{"formula": "CsRb2InBrCl3", "sg": "#6", "xc": "r²SCAN+rVV10", "volume [Å³ per atom]": 37}